Calculated properties

r2SCAN predicts that an O atom (bonded to 2 In and 1 Ga; 3.45 Å from the defect) at an O vacancy holding one H (charge -1; as H on metal; the missing O was bonded to 2 In and 1 Zn; nearest metals In at 1.9 Å, Zn at 2.2 Å, In at 2.2 Å, Ga at 3.3 Å and Ga at 3.6 Å) in am-InGaZnO4 (remark: such values missed their lab check; a learned potential made the glass; it may ionize in a larger cell; metals trap two of the electrons, and in HSE06 such forms are almost never as stable as charge +1; includes a lasting rearrangement of the glass) has a C_Q(¹⁷O) of 5.34 MHz and an asymmetry parameter of the nuclear quadrupole interaction of 0.24.
r2SCAN gives an O atom (bonded to 1 In, 1 Ga and 2 Zn; 2.92 Å from the defect) at an O vacancy (charge +2; the missing O was bonded to 1 Ga and 2 Zn; nearest metals Zn at 1.9 Å, Zn at 2.1 Å, Ga at 2.6 Å, Ga at 3.1 Å and Zn at 3.2 Å) in a-In–Ga–Zn–O with cation ratio In:Ga:Zn = 1:1:2 (remark: such values missed their lab check; a learned potential made the glass) a C_Q(¹⁷O) of -3.72 MHz and an asymmetry parameter of the nuclear quadrupole interaction of 0.88.
HSE06 on r2SCAN geometries predicts that an O atom (bonded to 3 In at 2.08 to 2.12 Å) in amorphous In-Ga-Zn oxide (In:Ga:Zn = 2:1:1) (defect-free, quenched sample 5) (remark: such values missed their lab check; a learned potential made the glass) has a C_Q(¹⁷O) of 5.75 MHz.